Simulation summary

At the rev-vdW-DF2 level, the band of the antisymmetric C-H stretch of CH2 bonded to C and N (the higher in wavenumber of 2 such; one mode per cell) at the reacting site before the step O-H* + (O)2Hf(NEtMe)2* → (O)3Hf(NEtMe)* + HNEtMe (earlier: Hf(NEtMe)4 binds at O-H and loses NEtMe as HNEtMe, then the grafted group loses NEtMe as HNEtMe to another O-H) on OH-terminated amorphous SiO₂ (4.1 OH nm⁻²) (1.5 nm² surface cell) (remark: one small patch, and a learned potential made the glass) shows a mean bond distance of the stretching bonds of 1.106 angstrom.
At the HSE06 level, an Al–Si defect pair (AlY–SiY) in cubic Y₂O₃ (0 charge state, spin-1/2, at Y sites with 6 and 6 O neighbors at average distances of 2.28 and 2.28 Å respectively, near-C1 symmetry) (remark: this charge is never the stable one) shows a net unpaired spin on all aluminum atoms combined of 0.00 electrons, a net unpaired spin on all oxygen atoms combined of 0.38 electrons, a net unpaired spin on all silicon atoms combined of 0.01 electrons and a net unpaired spin on all yttrium atoms combined of 0.62 electrons.
According to HSE06, a Rh-on-Al substitution (RhAl) in α-Al₂O₃ [R3̄c] (charge +1, spin 1/2, about C1 symmetry, nucleus: O with 3 Al at 1.89 to 2.05 Å and 1 Rh at 1.98 Å, 1.98 Å from the atom with the most spin, mean of 2 alike) has a ¹⁷O HFC principal value Aii (lowest in magnitude) of 2.13 MHz, an oxygen-17 hyperfine interaction tensor eigenvalue with the middle absolute value of 4.15 MHz, a ¹⁷O A-tensor eigenvalue of largest magnitude of -11.7 MHz and an A_iso^core(¹⁷O) of 2.36 MHz.
At the PBEsol on HSE06 geometries level, an O–Ti defect pair (ON–TiAl) in 2H-AlN (charge +1, spin 1/2, about Cs symmetry, nucleus: Al with 4 N at 1.88 to 1.89 Å, 3.23 Å from the atom with the most spin) (remark: the isotropic part lacks core polarization) shows an isotropic component of the aluminum-27 hyperfine interaction of 23.9 MHz and a ²⁷Al dipolar hyperfine coupling b (A∥ = a_iso + 2b) of 1.60 MHz.
According to PBE0-D3(BJ)/SMD//B3LYP-D4, the aqueous cleavage of the Si-O bond of Si(OH)3-OH by H3PO4 (4 further explicit waters, etchant at 1 mol/L, associative path) (remark: this method missed its lab check) has a Gibbs energy of activation at 25 °C taken as the largest increase from the reactants or any preceding minimum of 64.0 kJ/mol and a common logarithm of the transition-state theory (TST) rate per bond per second in 1 molar etchant at 25 °C of 1.6.
At the r2SCAN ΔSCF on r2SCAN+rVV10 geometries level, a surface Zr atom (bonded to 6 O, and to 2 Br of the adsorbate; 1.3 Å below the adsorbate-free surface's top heavy atom) beside reacted Br2 (split into Br (on Zr) and Br (on O and Zr)) on bare monoclinic ZrO2(-111) (coverage 0.75 per nm²) (remark: its lab check passed, but had no case like this; its calibration, in a metal, may not carry over; other products may be lower; less sure for a transition metal in a compound) shows a Zr 3d5/2 binding energy (referenced to the vacuum level of the adsorbate-free surface, calibrated to one measured line) of 186.76 eV.
According to r2SCAN ΔSCF on r2SCAN+rVV10 geometries, a surface O atom (bonded to Hf, and to C of the adsorbate; 0.9 Å above the adsorbate-free surface's top heavy atom) beside intact adsorbed CO2 on hydroxylated m-HfO₂(001) at a bridging OH coverage of 7.6 nm⁻² (surface coverage 0.95 nm⁻²) (remark: its lab check passed, but had no case like this; a bond of the surface opens) has an O 1s binding energy (referenced to the vacuum level of the adsorbate-free surface, calibrated to one measured line) of 536.57 eV, an O 1s BE shift from the substrate signal of 1.27 eV, an initial-state contribution to the substrate-referenced oxygen 1s binding-energy shift of 0.14 eV and a final-state component of the O 1s CLS (referenced to the substrate line) of 1.13 eV.
According to ωB97M-V//ωB97X-D3(BJ), the gas-phase dissociation VO(OEt)3⁻ → VO(OEt)2 + OEt⁻ (remark: not checked against measurements) has a 0 K dissociation energy of 3.48 eV.
According to r²SCAN, amorphous Al₂SiO₅ with one added Ni atom (in the +1 charge state, mean over the most stable site of each cell) (remark: a learned potential made the glass) has a net Bader charge of Ni of 0.73 e and a M_tot of 1 Bohr magnetons.
According to rev-vdW-DF2//r2SCAN+rVV10, the reaction BCl3(g) + H* → BCl2* + HCl(g) (exchange with a surface group; the two bonds swap partners) at a surface Sn atom next to Ge on hydrogen-covered germanium (001) 2×1 surface (2.56 nm² supercell) (remark: not checked against measurements) has an activation energy from the adsorbed state of 1.35 eV, an ETS relative to separated reactants of 0.96 eV, a reverse barrier from the adsorbed products of 0.60 eV and an overall activation energy, largest rise from any state to a later one, with desorption included of 1.35 eV.
According to PBEsol, a kink in the step along [011] on the (100) surface of Ir [Fm-3m] (unreconstructed, from the vicinal (29 -5 3) surface with kinks 10.8 Å apart and terraces 9.8 Å wide) has a reduction in kink energy due to relaxation of 80 meV and a number of extra broken bonds per kink relative to the straight step (3.25 Å cutoff) of 1.
At the PBEsol level, the band of the bend of NH bonded to three Ga (2 modes per cell) at the reacting site after the step N-H* + HfCl4 → N-HfCl3* + HCl on GaN(101̄0) passivated with one NH₂ group on every outermost Ga and one H atom on every outermost N (1.0 nm² surface cell) (remark: not checked against measurements; the product may have lower forms; rough, from few k-points) shows an infrared intensity per cell, sum of the two in-plane polarizations of 240 km/mol.